## CH3CH(C)NCHC* + O* → CH3C(C)NCHC* + OH* on Ni(111)
optB88-vdW//rev-vdW-DF2 results
remark: the same calculation in rev-vdW-DF2 missed its lab check
ΔE‡ from the separately adsorbed reactants: 0.94 eV

## a free-standing (-101) film of 8 cation layers cut from monoclinic (P21/c) ZrO2, with 1 × (3 O replaced by 2 N) on each face per 35 Å² cell
LDA on r2SCAN+rVV10 geometries results
remark: not checked against measurements
γ_surf (mean of both faces, relative to the crystal and free NH3 and H2O at 0 K): 3.59 J/m²
relative energy ΔE with the bulk m-phase (P21/c) and isolated NH3 and H2O at 0 K as reference states: 989.7 meV per cation
total energy change from the clean film per replacement of 3 O by 2 N, with NH3 uptake and H2O release (exothermic if negative): 4.568 eV
magnitude of the vacuum-level offset between the two faces: 0.01 eV

## the reaction TaF2* → TaF* + F* on Si-terminated TaSi2(10-12)
harmonic transition-state theory on RPBE//rev-vdW-DF2 results
decadic logarithm of the forward rate coefficient in s⁻¹ at 200 °C: 10.2
decadic logarithm of the forward rate coefficient in s⁻¹ at 300 °C: 10.5
decadic logarithm of the forward rate coefficient in s⁻¹ at 400 °C: 10.8
log10 of the backward rate constant in site⁻¹ s⁻¹ at 300 °C and unit coverages: 9.1

## a free-standing (100) film of 6 cation layers cut from antipolar orthorhombic (Pbca) Hf0.5Zr0.5O2, indexed on a 10.0 × 5.2 × 5.1 Å cell, Hf and Zr in alternate planes, with 2 × (O replaced by 2 F) on each face per 27 Å² cell
r2SCAN+rVV10 results
remark: not checked against measurements
surface stress along the 5.06 Å cell edge (tensile positive): 1.26 N/m
in-plane surface stress normal to the 5.06 Å lattice vector (positive = tensile): 2.20 N/m
magnitude of the surface shear stress along the 5.06 Å cell edge: 0.00 N/m

## O⁻ + Cr(OH)⁺ ion-pair channel of gas-phase CrO(OH) under electron impact
PBE0-D3(BJ)//ωB97X-D3(BJ) results
remark: not checked against measurements
thermodynamic threshold energy at 0 K: 11.34 eV

## tetragonal (P42/nmc) HfO2 with Sc on 6.25% of the cation sites and Ta on 6.25% of the cation sites, stress-free, one quasi-random Hf28Sc2Ta2O64 cell
PBEsol results
remark: not checked against measurements
pseudocubic short-axis length: 5.042 angstrom
intermediate edge length of the pseudocubic cell: 5.045 angstrom
length of the longest pseudocubic cell edge: 5.167 angstrom

## amorphous InGaZnO4, Ga atom (bonded to 4 O; 2.81 Å from the defect) at an O vacancy holding two H (charge 0; as two H on metals; the missing O was bonded to 2 In and 1 Ga; nearest metals In at 2.0 Å, Ga at 2.0 Å, In at 2.9 Å, Ga at 3.6 Å and Ga at 3.9 Å)
HSE06 on r2SCAN geometries results
remark: such values missed their lab check; a learned potential made the glass; includes a lasting rearrangement of the glass
quadrupole interaction constant C_Q of the ⁷¹Ga nucleus: -8.7 MHz

## monoclinic hafnium dioxide, interstitial O, net spin 0 μB at charge +2 and 1 μB at charge +1
HSE06 results
remark: a lower electronic state was found; such energies were too low in their lab check
vertical emission energy for recombination of a conduction band electron with the defect in charge state +2: 0.82 eV

## N_O in amorphous In-Ga oxide (In:Ga = 1:1), at an O site originally bonded to Ga at 1.88 Å, Ga at 1.90 Å, In at 2.18 Å, Fermi level at the conduction band minimum, against ½N2 and ½O2
r2SCAN results
remark: a learned potential made the glass; not checked against measurements, and a related check on crystals missed; one site in one model; may include the glass's own relaxation
formation energy at charge +1: 4.89 eV
formation energy at charge -1: 3.63 eV

## a 5-atom Al cluster on bare TiN(111), ending in Ti, unreacted with the surface
RPBE results
remark: the same calculation in r2SCAN+rVV10 missed its lab check; a larger cell may hold a lower, longer shape; the slab's magnetism may be an artefact
energy of the heaped or upright form less the flat-lying form: 1.17 eV

## dissociative electron ionisation of an isolated SiCl(OSiH3) molecule giving neutral Si(OSiH3), Cl⁺ and 2 outgoing electrons
r2SCAN-D4//ωB97X-D3(BJ) results
remark: not checked against measurements
thermodynamic threshold energy at 0 K: 17.67 eV

## oxygen interstitial in the subsurface region of Rh(111), 1.8 O atoms/nm², most stable site 2.15 to 4.3 Å deep
rev-vdW-DF2 results
lowest of the three O normal-mode frequencies in a rigid host: 583 cm-1
middle of the three vibrational frequencies of O (host atoms fixed): 584 cm-1
O local vibrational mode (LVM) frequency, highest of three, host frozen: 649 cm-1